Calculated properties

crystal & space group & functional & result \\
\hline
Ho$_3$Ni$_6$Al$_2$ & Im$\bar{3}$m, cubic & r²SCAN & number of electrons in occupied 5d states per Ho atom 2.3; Ho 5d-band center vs. E$_F$ (occupied states) -2.49 eV; number of electrons in occupied 3d states per Ni atom 8.9; Ni 3d-band center vs. E$_F$ (occupied states) -2.07 eV; number of electrons in occupied 3p states per Al atom 2.4; Al 3p-band center vs. E$_F$ (occupied states) -3.23 eV \\
Zr2Nb3Si4 & P21/c & r²SCAN & mean atomic volume 16.7 Å^3/atom \\